{"formula": "TiTa₂Ir", "sg": "Ama2", "xc": "DFT-r2SCAN", "product of resistivity and electron mean free path along the least favourable axis [×10⁻¹⁶ Ω m²]": 14.9}
{"formula": "CaY₄In₅", "sg": "P4/mmm", "xc": "DFT-r2SCAN", "product of resistivity and electron mean free path along the least favourable axis [×10⁻¹⁶ Ω m²]": 37.7}
{"formula": "Au₂ZnAl", "sg": "P4mm", "xc": "DFT-r2SCAN", "product of resistivity and electron mean free path along the least favourable axis [×10⁻¹⁶ Ω m²]": 12.7}
{"formula": "SrAgGaAl₂", "sg": "Imm2", "xc": "DFT-r2SCAN", "product of resistivity and electron mean free path along the least favourable axis [×10⁻¹⁶ Ω m²]": 16.4}
{"formula": "ordered V₂Ga₀.₅Al₀.₅", "sg": "Cmmm", "xc": "DFT-r2SCAN", "product of resistivity and electron mean free path along the least favourable axis [×10⁻¹⁶ Ω m²]": 62.2}
{"formula": "MnCo5", "sg": "P4/mmm", "xc": "DFT-r2SCAN", "product of resistivity and electron mean free path along the least favourable axis [×10⁻¹⁶ Ω m²]": 9.87, "spin polarisation of the current [%]": 63}
{"formula": "V₂AlN", "sg": "P6₃/mmc", "xc": "DFT-r2SCAN", "product of resistivity and electron mean free path along the least favourable axis [×10⁻¹⁶ Ω m²]": 42.5}
{"formula": "TiTaSn", "sg": "I4/mmm", "xc": "DFT-r2SCAN", "product of resistivity and electron mean free path along the least favourable axis [×10⁻¹⁶ Ω m²]": 21.4}